Q: What does r²SCAN give for Nb2WO8 (No. 59)?
A: The crystallographic density D_x is 5.37 g/cc, the E_hull (compound itself excluded from the hull) is 13 meV/atom and the cohesive energy per atom is 6.63 eV atom⁻¹.

Q: What does r2SCAN+rVV10 give for Si2B7C2P7 (No. 156)?
A: The crystallographic density D_x is 3.03 g/cc and the cohesive energy per atom is 5.63 eV atom⁻¹.

Task: estimate the r2SCAN+rVV10 result for CuAu-ordered In0.5Al0.5As.
Answer: crystallographic density D_x 4.80 g/cc, E_hull (compound itself excluded from the hull) 12 meV/atom and cohesive energy per atom 3.60 eV atom⁻¹

Task: estimate the r²SCAN result for Sr3Ta2O8 (No. 15).
Answer: crystallographic density D_x 6.29 g/cc, E_hull (compound itself excluded from the hull) 68 meV/atom and cohesive energy per atom 6.63 eV atom⁻¹

Task: estimate the r2SCAN+rVV10 result for Cs3Mg2ZnAs3 (C2/m).
Answer: crystallographic density D_x 4.66 g/cc, E_hull (compound itself excluded from the hull) 8 meV/atom and cohesive energy per atom 2.62 eV atom⁻¹

Q: What does r2SCAN+rVV10 give for Cd4Zn12S15 (No. 217)?
A: The crystallographic density D_x is 4.55 g/cc, the E_hull (compound itself excluded from the hull) is 22 meV/atom and the cohesive energy per atom is 3.20 eV atom⁻¹.

Q: What does r²SCAN give for Zr4Cu4In3Ge (No. 215)?
A: The crystallographic density D_x is 7.45 g/cc, the E_hull (compound itself excluded from the hull) is 73 meV/atom, the cohesive energy per atom is 4.47 eV atom⁻¹ and the D(E_F) is 0.24 per eV per atom.

Task: estimate the r²SCAN result for MgHfAs2 (No. 166).
Answer: crystallographic density D_x 7.13 g/cc, E_hull (compound itself excluded from the hull) -8 meV/atom, cohesive energy per atom 4.39 eV atom⁻¹ and D(E_F) 0.15 per eV per atom

Task: estimate the r2SCAN+U result for alpha-copper pyroarsenate.
Answer: crystallographic density D_x 4.69 g/cc and E_hull (compound itself excluded from the hull) 3 meV/atom
Experiment gives Cu2As2O7 (monoclinic) a density of 4.67 g/cm³.

Q: What does r2SCAN+rVV10 give for PbZn6Ga8Se20 (No. 82)?
A: The crystallographic density D_x is 5.38 g/cc, the E_hull (compound itself excluded from the hull) is 38 meV/atom and the cohesive energy per atom is 3.32 eV atom⁻¹.

Task: estimate the r2SCAN+rVV10 result for Hg2In3AlSn2P8 (P-4).
Answer: crystallographic density D_x 5.31 g/cc, E_hull (compound itself excluded from the hull) 27 meV/atom and cohesive energy per atom 3.25 eV atom⁻¹

Q: What does r²SCAN give for Cd2TeO5 (C2/c)?
A: The crystallographic density D_x is 6.97 g/cc and the cohesive energy per atom is 3.58 eV atom⁻¹.

Q: What does r²SCAN give for Zr3ZnC (No. 63)?
A: The crystallographic density D_x is 6.56 g/cc, the E_hull (compound itself excluded from the hull) is -21 meV/atom, the cohesive energy per atom is 5.82 eV atom⁻¹ and the D(E_F) is 0.62 per eV per atom.

Q: What does r²SCAN give for Sc2Ir3Bi (No. 129)?
A: The crystallographic density D_x is 12.38 g/cc, the E_hull (compound itself excluded from the hull) is 232 meV/atom, the cohesive energy per atom is 5.85 eV atom⁻¹ and the D(E_F) is 0.37 per eV per atom.

Q: What does r²SCAN give for ScGa3O6 (No. 8)?
A: The crystallographic density D_x is 5.22 g/cc, the E_hull (compound itself excluded from the hull) is 18 meV/atom and the cohesive energy per atom is 5.47 eV atom⁻¹.

Task: estimate the HSE result for Ca3Cu2ZnAs3 (No. 189).
Answer: crystallographic density D_x 4.76 g/cc

Q: What does r2SCAN+rVV10 give for Nb2PdS6 (No. 12)?
A: The crystallographic density D_x is 4.60 g/cc, the E_hull (compound itself excluded from the hull) is -11 meV/atom, the cohesive energy per atom is 5.02 eV atom⁻¹ and the D(E_F) is 0.14 per eV per atom.

Q: What does r²SCAN give for Ti8Ga4Ge12H (Cm) (no spin)?
A: The crystallographic density D_x is 6.60 g/cc, the cohesive energy per atom is 4.30 eV atom⁻¹ and the D(E_F) is 0.299 per eV per atom.

Task: estimate the r2SCAN+rVV10 result for Ta26W3Bi (P4/mmm).
Answer: crystallographic density D_x 16.93 g/cc, cohesive energy per atom 8.12 eV atom⁻¹ and D(E_F) 1.02 per eV per atom

Q: What does r²SCAN give for Y2Rh6B (No. 225)?
A: The crystallographic density D_x is 9.83 g/cc, the E_hull (compound itself excluded from the hull) is -27 meV/atom, the cohesive energy per atom is 5.98 eV atom⁻¹ and the D(E_F) is 0.65 per eV per atom.

Task: estimate the vdW-DF-cx result for BaSrAs (No. 160).
Answer: crystallographic density D_x 3.69 g/cc, E_hull (compound itself excluded from the hull) 110 meV/atom and D(E_F) 0.28 per eV per atom

Task: estimate the r²SCAN result for HfPd2Pt6 (No. 71).
Answer: crystallographic density D_x 18.50 g/cc, cohesive energy per atom 5.95 eV atom⁻¹ and D(E_F) 0.965 per eV per atom

Task: estimate the r2SCAN+rVV10 result for Cs3Al2H3F6 (No. 194).
Answer: crystallographic density D_x 3.76 g/cc and E_hull (compound itself excluded from the hull) 13 meV/atom

Task: estimate the r²SCAN result for La3InAs3 (P4/nmm).
Answer: crystallographic density D_x 6.13 g/cc, E_hull (compound itself excluded from the hull) 13 meV/atom, cohesive energy per atom 4.82 eV atom⁻¹ and D(E_F) 0.20 per eV per atom

Task: estimate the r²SCAN result for Ir4Cu2Ga9 (R3).
Answer: crystallographic density D_x 10.79 g/cc, E_hull (compound itself excluded from the hull) 36 meV/atom, cohesive energy per atom 4.50 eV atom⁻¹ and D(E_F) 0.29 per eV per atom

Task: estimate the r²SCAN result for Ni7CuSi4 (No. 6).
Answer: crystallographic density D_x 7.54 g/cc, E_hull (compound itself excluded from the hull) 11 meV/atom, cohesive energy per atom 5.06 eV atom⁻¹ and D(E_F) 0.41 per eV per atom

Task: estimate the r2SCAN+rVV10 result for NaAlSe2 (No. 15).
Answer: crystallographic density D_x 3.53 g/cc, E_hull (compound itself excluded from the hull) -56 meV/atom and cohesive energy per atom 3.78 eV atom⁻¹

Q: What does r²SCAN give for Ca4MgIr2ICl (I4/mcm)?
A: The crystallographic density D_x is 5.27 g/cc, the E_hull (compound itself excluded from the hull) is 45 meV/atom, the cohesive energy per atom is 3.97 eV atom⁻¹ and the D(E_F) is 0.24 per eV per atom.

Task: estimate the r²SCAN result for ZrSiO (No. 63).
Answer: crystallographic density D_x 5.22 g/cc, E_hull (compound itself excluded from the hull) 330 meV/atom, cohesive energy per atom 6.27 eV atom⁻¹ and D(E_F) 0.18 per eV per atom

Q: What does r²SCAN give for Mn3Bi2S2 (No. 199)?
A: The crystallographic density D_x is 6.87 g/cc, the E_hull (compound itself excluded from the hull) is 210 meV/atom, the cohesive energy per atom is 3.32 eV atom⁻¹ and the D(E_F) is 0.26 per eV per atom.

Q: What does r²SCAN give for Hf2InB3 (No. 164)?
A: The crystallographic density D_x is 10.72 g/cc, the E_hull (compound itself excluded from the hull) is 53 meV/atom, the cohesive energy per atom is 6.46 eV atom⁻¹ and the D(E_F) is 0.32 per eV per atom.

Q: What does r2SCAN+U give for Ba4Mn3Cr(SO4)8 (No. 5)?
A: The crystallographic density D_x is 3.69 g/cc and the E_hull (compound itself excluded from the hull) is 39 meV/atom.